{"formula": "melt-quenched amorphous GeSiS (atomic ratio Ge:Si:S = 21:9:70)", "xc": "a learned potential", "dens. [g cm⁻³]": 2.098, "total atomic number density [atoms/nm³]": 31.409, "average coordination number": 2.611}
{"formula": "melt-quenched amorphous GeSbTe (atomic ratio Ge:Sb:Te = 19:22:59)", "xc": "r²SCAN+rVV10", "remark": "a learned potential made the glass", "dens. [g cm⁻³]": 5.669, "Young modulus [GPa]": 22.138, "average coordination number": 2.748, "average bond distance [Å]": 2.800, "ΔEf [eV/atom]": 0.027}
{"formula": "melt-quenched amorphous Si–Al–O–N (30.1 at.% Si, 11.1 at.% Al, 22.3 at.% O and 36.4 at.% N)", "xc": "r²SCAN+rVV10", "remark": "a learned potential made the glass", "mass density ρm [g cm⁻³]": 2.89}
{"formula": "melt-quenched amorphous GeSiSe (atomic ratio Ge:Si:Se = 26:5:69)", "xc": "r²SCAN+rVV10", "remark": "a learned potential made the glass", "dens. [g cm⁻³]": 4.004, "Young modulus [GPa]": 14.547, "average coordination number": 2.623, "average bond distance [Å]": 2.365, "ΔEf [eV/atom]": -0.213}